| Compound | Symmetry | Case | Theory | Remark | Result | measured |
|---|---|---|---|---|---|---|
| half-Heusler PtTiGe | F-43m, No. 216 | neutral Ge(Pt) defect, calculated in a cell of 24 atoms | rVV10 | doubtful: the moment doesn't fit the electron count, so bands are partly filled on this k-mesh | calculated widest gap near the Fermi level 0.364 eV; calculated gap between filled and empty levels 0.000 eV | - |
| Pt2SeTe3 | Cm, No. 8 | - | DFT-PBE | - | density of states within about 0.2 eV of the Fermi level 0.379 states/eV per atom | - |
| cobalt aluminide | P-6m2, No. 187 | (11-20) facet, 5.4 Å thick | DFT (LDA) | - | net moment 0.30 μB/atom | - |
| GaIn2Sc3N6 | P3m1, No. 156 | - | DFT-r2SCAN | doubtful | mean electronic relative permittivity 6.494 | - |
| YScN2 | - | (100) film, about 8 Å thick ({110} on the underlying cubic axes), with La for the outermost Y | DFT-HSE06 | - | calculated smallest direct gap 0.433 eV | - |
| WSeTe | R3m, No. 160 | freestanding sheet, 2-layer | MACE-MPA-0+D3(BJ) (machine-learned potential) | - | cleavage energy 0.68 J/m2 | - |
| Al4ZnNi | I422, No. 97 | (100) facet, 6.0 Å thick | DFT (LDA) | - | density of states within about 0.2 eV of the Fermi level 0.410 states/eV per atom | - |
| C49-titanium disilicide | - | (001) facet, 8.9 Å thick | rSCAN | - | density of states within about 0.2 eV of the Fermi level 0.314 states/eV per atom | - |
| Nb3MoS8 | R3m | sheet, 1 layer | PBE+D3(BJ) | - | cleavage energy 0.57 J/m2 | - |
| NiPtW | Imm2, No. 44 | (100) facet, 5.4 Å thick | DFT-PBE | - | work function 4.49 eV | - |
| zincblende boron nitride | - | C(N) defect, 1 of 27 replaced | DFT (LDA) | - | calculated widest gap near the Fermi level 4.113 eV; calculated gap between filled and empty levels 0.000 eV | undoped BN (cubic, F-43m): band gap = 6.4 eV |
| CrTa3Se8 | - | freestanding sheet | DFT-r2SCAN | doubtful: it includes the strain energy of another functional's geometry | energy of formation -0.80 eV/atom | - |
| chalcopyrite cadmium tin arsenide | I-42d, No. 122 | (110) facet, 6.5 Å thick | DFT-PBE | - | ionization energy 4.93 eV | - |
| Ag3Cl2Br | Immm | - | PET-MAD-S 1.6+D3(BJ) (machine-learned potential) | - | volume 21.8 Å³/atom | - |
| GaAl3N4 | P3m1 | - | PET-OMAD-S (machine-learned potential) | - | volume 10.7 Å³/atom | - |
| Hg3Cd3SSe5 | P3m1, No. 156 | - | vdW-DF | - | calculated gap between filled and empty levels 0.000 eV | - |
| Mg3S2Se | P-3m1 | P substituting for Se, 1 in 4 | DFT-HSE06 | - | calculated widest gap near the Fermi level 2.135 eV; calculated gap between filled and empty levels 0.000 eV | - |
| α-aluminum | - | - | SCAN | doubtful: the k-mesh, or the interpolation on it, may be too coarse | density of states within about 0.4 eV of the Fermi level 0.399 states/eV per atom | - |
| GaInS2 | P63mc, No. 186 | freestanding sheet, 1-layer slab | rVV10 | - | energy of formation -0.59 eV/atom | - |
| GaAl7Te4Se4 | - | freestanding sheet | DFT-PBEsol | - | mean distance to the nearest neighbour 2.539 Å; height between the outermost atoms 5.072 Å; lattice constant a 7.786 Å; mean distance from Ga to its 4 nearest neighbours 2.605 Å; mean distance from Al to its 4 nearest neighbours 2.553 Å | - |
| SnPbSTe | R3m | - | DFT-PBE | - | lattice constant a 4.388 Å; lattice constant c 21.64 Å; density 6.704 g/cm³; mean distance to the nearest neighbour 3.016 Å; shortest distance between two atoms 2.947 Å | - |
| KCsBrI | Pmm2, No. 25 | neutral V(Br) defect, biaxially strained by +1% in the (100) plane (ordered-cell indices), supercell of 32 atoms | DFT-r2SCAN | doubtful | net spin moment of the cell 1 μB | - |
| PbSiGe2 | Cm | - | BLYP | doubtful: it includes the strain energy of another functional's geometry | energy of formation 0.24 eV/atom | - |
| BiSb3S3Te3 | Cm, No. 8 | - | HSE06@PBE | - | calculated smallest direct gap 0.476 eV | - |
| MoWTi2Te8 | P3m1, No. 156 | I(Te) defect (site 1 of 8), 1 of 24 replaced | DFT (LDA) | - | density of states within about 0.4 eV of the Fermi level 0.439 states/eV per atom | - |
| MoNb2CN2 | P-6m2, No. 187 | (11-20) facet, 4.4 Å thick | rev-vdW-DF2 | doubtful: it includes the strain energy of another functional's geometry | surface energy 3.05 J/m2 | - |
| Sc2PtZn | - | (110) film, about 9 Å thick, with Ta for the outermost Sc | DFT-PBE | - | calculated band gap 0.00 eV | - |
| NbVO4 | P21/c, No. 14 | (010) facet, 9.4 Å thick | SevenNet-0 (machine-learned potential) | - | surface energy 0.81 J/m2 | - |
| Al5As4Sb | R3m, No. 160 | (11-20) facet, 6.1 Å thick | revPBE+D3(BJ) | doubtful: it includes the strain energy of another functional's geometry | surface energy 1.05 J/m2 | - |
| Ge7Sn | P3m1, No. 156 | As(Ge) defect (site 6 of 7), 1 of 28 replaced | DFT-PBE | - | substitution energy 0.25 eV | - |
| Ga2AlAs3 | P3m1, No. 156 | (11-20) facet, 8.0 Å thick | DFT-PBEsol | - | electron affinity 4.16 eV | - |
| ZrGe3O8 | Immm, No. 71 | Nb(Ge) defect (site 2 of 2), 1 of 6 replaced | DFT-PBEsol | doubtful: the moment doesn't fit the electron count, so bands are partly filled on this k-mesh | net spin moment of the cell 0.627 μB; largest spin moment on one atom 0.400 μB | - |